Crystal & Space group & System & Functional & Remark & Result \\
\hline
gas-phase dissociation Ta(CH2SiMe3)Cl4 → TaCl4 + CH2SiMe3 & - & - & r2SCAN-D4//ωB97X-D3(BJ) & not checked against measurements & bond dissociation energy (BDE) at 0 K 2.50 eV \\
AbC BcA-stacked PtSSe/PtSe$_2$ heterobilayer with PtSSe on top, ordered Se-Pt-S from the bottom & - & sites lettered from the bottom, anions in capitals, strained to a common lattice & HSE06 on r2SCAN+rVV10 geometries & not checked against measurements & VBM relative to the vacuum level above (at 0.24 of the way from Γ to K) -6.577 eV; VBM weight on layer 1 from the bottom 56 %; VBM weight on layer 2 from the bottom 44 %; E$_{CBM}$(0.72 Γ→K) − E$_{vac}$ (top side) -5.020 eV; fraction of the CBM state localized on layer 1 from the bottom 71 %; fraction of the CBM state localized on layer 2 from the bottom 29 % \\
Ga-Zn-O in the amorphous phase (Ga:Zn at. ratio 2:1) & - & O atom (neighbours Ga at 1.86 Å (which has 4 O), Ga at 1.88 Å (4 O), Zn at 1.95 Å (4 O); 2.94 Å from the defect) at an O vacancy (charge +2; the missing O was bonded to 2 Ga and 1 Zn; nearest metals Ga at 2.3 Å, Ga at 2.5 Å, Ga at 2.6 Å, Zn at 3.1 Å and Ga at 3.4 Å) & LAK ΔSCF on r2SCAN geometries & not checked against measurements; a learned potential made the glass; without the cell's charged background, about 0.2 eV higher per unit of positive charge & O 1s core-level shift (CLS) from the mean O binding energy in the pristine film -0.48 eV \\
near-interfacial O_i defect in the SiO$_2$-on-4H-SiC(11$\bar{2}$0) structure & - & 3.5 Å into the amorphous SiO2 from interface 1, bonded to 1 O + 1 Si at charge +1, bonded to 2 Si at charge -2 & hybrid DFT (HSE06) & one site in one model; a metastable level; the defect moves or rebonds away from this site; not converged with the cell's size; this method missed its lab check & Fermi level above the 4H-SiC VBM at which charge states 0 and -1 have equal formation energy 1.66 eV; 0/-1 charge-transition level with respect to the 4H-SiC CBM, positive below it 1.47 eV; trap energy E$_T$ − E$_V$ for the 0/-1 transition, with respect to the a-SiO$_2$ valence band 3.99 eV; E$_{CBM}$(a-SiO$_2$) − ε(0/-1) 3.48 eV \\
amorphous phase of In-Ga-Zn-O with 1:4:1 cation stoichiometry & - & Ga atom (with a share of the trapped electrons; neighbours O at 1.86, 1.90 and 1.98 Å; nearest metal Ga at 2.37 Å; 1.72 Å from the defect) at an O vacancy holding one H (charge -1; as H on metal; the missing O was bonded to 3 Ga; nearest metals Ga at 1.7 Å, Ga at 1.7 Å, Ga at 1.7 Å, Ga at 3.5 Å and Ga at 3.7 Å) & HSE06 ΔSCF on r2SCAN geometries & not checked against measurements; a learned potential made the glass; metals trap two of the electrons, and in HSE06 such forms are almost never as stable as charge +1; without the cell's charged background, about 0.2 eV higher per unit of positive charge & Ga 2p core-level shift (CLS) from the mean Ga binding energy in the pristine film -0.88 eV \\
α-Ga2O3 (R-3c) with Ta on 6.25% of the Ga sites (2.6×10²¹ cm⁻³) & - & periodic array of neutral dopants, at the undoped r2SCAN lattice, no spin-orbit coupling & DFT (r2SCAN) & not checked against measurements; dopant states pin the Fermi level, so the carrier count is an estimate & mean energy of the second-lowest majority-spin Ta d level in the conduction band above the valence band edge 5.38 eV; lower band edge of the next-to-lowest majority-spin Ta d level inside the conduction band, above E$_V$ 5.28 eV; upper edge of the second-lowest majority-spin tantalum d level in the conduction band above the valence-band maximum 5.43 eV; occupation of the second-lowest majority-spin Ta d level in the CB 0.0 %; percentage of the second-lowest majority-spin Ta d level in the conduction band residing on the Ta atom 71 % \\
GaN(0001), with three Cl for every four top Ga atoms & - & one impact of a neutral 15 eV Ar atom, incident along the normal, aimed at a point 0.1 Å from the highest Ga atom, on a line that passes 1.78 Å from Cl 1.8 Å above the top and 1.85 Å from Cl 1.8 Å above the top, slab at 0 K & RPBE on r2SCAN geometries & not checked against measurements; one trajectory, not a mean; too near zero to tell its sign & permanent energy change of the relaxed substrate and any sputtered or scattered species at rest, referenced to the unbombarded substrate and free projectile -0.03 eV \\
the reactant complex of the gas-phase ligand exchange In(CH3)2F + Al(CH3)3 → In(CH3)3 + Al(CH3)2F & - & singlet & ωB97X-D3(BJ) & - & S − S(separated reactants) at 298 K and 1 bar -184.7 J/(mol K); r_In–Al (extra reactant–reactant bond) 2.68 angstrom; Mayer bond order (MBO) of the additional In–Al bond linking the reactants 0.18; r_C–Al (extra reactant–reactant bond) 2.16 angstrom; Mayer bond order (MBO) of the additional C–Al bond linking the reactants 0.60; q$_{Hirshfeld}$ (first reactant fragment) 0.02 e \\
Cu2Al3 & P-3m1 & - & DFT (r2SCAN) & not checked against measurements & bulk ballistic G/A along [2$\bar{1}$$\bar{1}$0] (T = 300 K) 0.547 ×10¹⁵ S/m² \\
wurtzite BeO & P63mc & F on O's site, charge -1, atom: O with 3 Be at 1.57 Å, 5.1 Å from the defect & HSE06 ΔSCF on r2SCAN geometries & such values missed their lab check & E$_B$(O 1s) − E$_B$(O 1s, perfect crystal) -1.74 eV \\
ferroelectric orthorhombic HfO$_2$ & - & C$_{O}$, on the O site with 4 Hf neighbours at a mean 2.18 Å, net spin 1 μB at charge -1 and 0 μB at charge -2 & HISS & such values missed their lab check & full width at half maximum of the emission band at 0 K for electron capture at charge -1 0.51 eV; PL FWHM (0 K, hole capture, initial charge -2) 0.50 eV \\
4H-CSi & P6$_3$mc & Ga$_{Si}$–O$_{i}$ center, 4H polytype, charge 0, Cs symmetry, local vibrational mode: the 2nd highest of 2, mostly of atoms other than the defect's O & HSE06 at r2SCAN's lattice & - & vibrational frequency in the harmonic approximation 1022 cm-1 \\
HCN adsorbed on Rh(100) & - & - & optB88-vdW//rev-vdW-DF2 & the same calculation in rev-vdW-DF2 missed its lab check & adsorption energy E$_{ads}$ (negative = bound) -2.07 eV; formation energy relative to CH$_4$(g), NH$_3$(g) and H$_2$(g) 1.02 eV \\
CH$_4$ adsorbed on amorphous Si$_3$N$_4$ with 4.3 F and 4.3 NH per nm² & - & coverage 0.86 per nm², intact & HSE06-D3//r2SCAN+rVV10 & not checked against measurements; one small patch, and a learned potential made the glass; the surface is metastable, as it has a lower form & adsorption energy (negative if bound) -0.25 eV \\
regular Si-Si bond with added OH near the interface of nitrided SiO2 on Si(001) & - & 1.2 Å into the Si from interface 1 & DFT (r2SCAN) & one site in one model; a lower structure may be missing; its rebonding leaves an atom further out short of a bond; the defect moves or rebonds away from this site; not checked against measurements & binding energy (positive if bound) relative to a free OH radical, charge 0 before and after 2.77 eV \\
Ga-Zn-O in the amorphous phase (Ga:Zn at. ratio 1:2) & - & O atom (neighbours Ga at 1.86 Å (which has 4 O), Ga at 1.89 Å (3 O), Zn at 1.91 Å (3 O); 2.85 Å from the defect) at an O vacancy with one H 3.8 Å away (charge -1; as H on metal; the missing O was bonded to 2 Ga and 1 Zn; the metals nearest to the vacant site are Zn at 1.7 Å, Ga at 1.8 Å, Zn at 2.1 Å, Zn at 2.4 Å and Zn at 2.8 Å) & HSE06 ΔSCF on r2SCAN geometries & not checked against measurements; a learned potential made the glass; metals trap two of the electrons, and in HSE06 such forms are almost never as stable as charge +1; without the cell's charged background, about 0.2 eV higher per unit of positive charge & O 1s core-level shift (CLS) from the mean O binding energy in the pristine film 0.05 eV \\
F on O's site in amorphous In-Zn oxide (In:Zn = 1:2) & - & mean over sites & HISS & a learned potential made the glass; not checked against measurements; some of the neutral vacancies are shallow in r2SCAN, and may ionise in a larger cell & Fermi level, counted upwards from the conduction band minimum, at which the ion takes two electrons and parts into a neutral O vacancy and a distant ion (charge +1) 0.45 eV \\
In-Zn-O in the amorphous phase (In:Zn at. ratio 2:1) & - & O atom (bonded to 4 In; 3.46 Å from the defect) (the higher in coupling of 2 such) at an O vacancy (charge 0; the missing O was bonded to 2 In and 1 Zn; nearest metals In at 1.5 Å, In at 1.9 Å, Zn at 2.1 Å, Zn at 3.6 Å and In at 3.6 Å) & DFT (r2SCAN) & such values missed their lab check; a learned potential made the glass; includes a lasting rearrangement of the glass & ¹⁷O C_Q -1.06 MHz; EFG asymmetry parameter η 0.34 \\
Ni(111) clean surface & - & reaction H2O → OH* + H* (dissociative adsorption), 0.83 nm² cell & r2SCAN+rVV10 & - & ZPE correction to the activation barrier, relative to the adsorbed state -0.22 eV; difference in zero-point energy between the transition state and the separated reactants -0.14 eV; ΔE$_{ZPE}$ of adsorption, prior to reaction 0.08 eV; ZPE correction to the reaction energy, separated reactants → product -0.03 eV \\
Zn/Ti co-substituted wurtzite Al$_{0.75}$Sc$_{0.25}$N with cation-site fractions of 8.33% Zn and 8.33% Ti & - & stress-free, one quasi-random Al28Sc12Ti4Zn4N48 cell, uniform polarization reversal through the layered hexagonal structure & r2SCAN+rVV10 & - & transition-state volume per cation 21.93 Å^3; axial ratio c/a of the saddle-point configuration 1.295; calculated bandgap (at the transition state) 1.35 eV \\
amorphous phase of In-Ga-Zn-O with 1:3:6 cation stoichiometry & - & O atom (neighbours Ga at 1.83 Å (which has 4 O), Ga at 2.00 Å (4 O), In at 2.22 Å (6 O); 5.35 Å from the defect) at an O vacancy holding one H (charge 0; as H on metal; the missing O was bonded to 1 Ga and 3 Zn; nearest metals Zn at 1.5 Å, Ga at 2.0 Å, Zn at 2.5 Å, Ga at 3.1 Å and Zn at 3.1 Å) & HSE06 on r2SCAN geometries & a learned potential made the glass; this form is never the stable one in HSE06 & N$_s$↑ − N$_s$↓ in the atom's PAW sphere 0.005 electrons; p component of the local spin magnetization in the PAW sphere 0.051 electrons \\
rutile GeO$_2$ & P4$_2$/mnm & Mn$_{i}$ & DFT (r2SCAN) & this charge state isn't settled & Bader charge of the Mn atom in charge state +2 1.46 e \\
In-Ga-O in the amorphous phase (In:Ga at. ratio 1:5) & - & Ga atom (bonded to 4 O; to 5 O without the defect; 3.89 Å from the defect) at an O vacancy holding two H (charge 0; as two H on metals; the missing O was bonded to 3 Ga; nearest metals Ga at 2.0 Å, Ga at 2.1 Å, Ga at 2.5 Å, Ga at 3.4 Å and In at 3.5 Å) & DFT (r2SCAN) & such values missed their lab check; a learned potential made the glass & ⁷¹Ga quadrupolar coupling constant C_Q 27.9 MHz; EFG asymmetry parameter η 0.35 \\
α-quartz O$_2$Si & - & Zr$_{Si}$–K$_{i}$ center, charge 0, spin 1/2, about C1 symmetry, nucleus: O with 1 Si at 1.58 Å and 1 Zr at 1.98 Å, 1.98 Å from the atom with the most spin & r2SCAN on HSE06 geometries & this charge is never the stable one & nuclear quadrupole coupling constant of ¹⁷O -2.73 MHz; local spin population from Voronoi analysis 0.046 electrons \\
MoSi$_2$ & I4/mmm & migration of the hydrogen interstitial, no tunneling, in the slowest direction, along [001] & r2SCAN + harmonic transition-state theory & not checked against measurements & base-10 logarithm of the diffusivity D (m²/s) at 100 °C -15.7; base-10 logarithm of the diffusivity D (m²/s) at 400 °C -11.1; base-10 logarithm of the diffusivity D (m²/s) at 800 °C -8.9; activation energy for diffusion from the Arrhenius slope at 400 °C 0.78 eV; log10 of the diffusion pre-exponential factor D$_0$ (m²/s) at 400 °C -5.3 \\
Ge–Si bond oxidation reaction between GeH(SiH$_3$)$_2$-SiH$_3$ (cluster representation of SiGe) and the aqueous H$_2$O$_2$/HF system & - & 3 further explicit waters, etchant at 1 mol/L, its parts already together, multistep oxidation & r2SCAN-D4/SMD//B3LYP-D4 & this method missed its lab check; the change with temperature is unreliable; ωB97M-V's barriers for Ge and SiGe are far above those from measured etch rates & base-10 logarithm of the per-bond Eyring rate in s⁻¹ at 80 °C and a pre-associated etchant concentration of 1 mol L⁻¹ -3.6 \\
Ru & P6$_3$/mmc & Ti on one Ru site paired with Cl displaced from the center of a second, vacant Ru site, 96-site supercell & DFT (r2SCAN) & this method missed its lab check on indium's pairs in Cu and Ag; may include binding to the vacancy beside Cl & binding energy (most stable structure identified, positive for attraction and negative for repulsion) 0.383 eV \\
La3Cd2As6 & C2/m & r2SCAN structure, axes b < c < a & PBEsol + Boltzmann transport with a constant mean free path & the same calculation in r2SCAN missed its lab check; the mean Hall coefficient's sign depends on the scattering that is assumed; so anisotropic that a polycrystal's value can lie far from the mean; numerically unsure, as it hardly conducts in one direction & low-field ordinary Hall constant at 295 K, averaged over field directions (positive if hole-like) -15.2 ×10⁻¹⁰ m³/C \\
Ga-Zn-O in the amorphous phase (Ga:Zn at. ratio 5:1) & - & O atom (bonded to 2 Ga and 1 Zn; 3.14 Å from the defect) at an O vacancy (charge +2; the missing O was bonded to 3 Ga; nearest metals Ga at 1.5 Å, Ga at 2.0 Å, Ga at 2.8 Å, Ga at 3.0 Å and Ga at 3.4 Å) & HSE06 on r2SCAN geometries & such values missed their lab check; a learned potential made the glass & ¹⁷O C_Q 4.32 MHz \\
amorphous phase of In-Ga-Zn-O with 1:1:2 cation stoichiometry & - & Zn atom (bonded to 4 O; 3.72 Å from the defect) at an O vacancy holding one H (charge -1; as H on metal; the missing O was bonded to 2 In and 2 Zn; nearest metals Zn at 1.9 Å, In at 2.1 Å, Zn at 2.7 Å, In at 3.0 Å and Ga at 3.2 Å) & DFT (r2SCAN) & such values missed their lab check; a learned potential made the glass; metals trap two of the electrons, and in HSE06 such forms are almost never as stable as charge +1 & QCC C_Q for Zn-67 -20.2 MHz; EFG asymmetry parameter η 0.50 \\
surface-bound Al(N(CH$_3$)$_2$)F$_2$ on Ni$_2$Al$_3$ (10$\bar{1}$1), Al-terminated & - & - & r2SCAN+rVV10//rev-vdW-DF2 & the same calculation in rev-vdW-DF2 missed its lab check & adsorption energy E$_{ads}$ (negative = bound) -3.14 eV; formation energy with Al(s), CH$_4$(g), NH$_3$(g), HF(g) and H$_2$(g) as reference species -3.93 eV \\
gas-phase TS for protolytic formation of ReCl$_4$I from ReCl$_5$ and HI with release of HCl & - & triplet path & ωB97X-V & - & incipient H–Cl bond distance 1.65 angstrom; MBO of the forming H–Cl bond 0.36 \\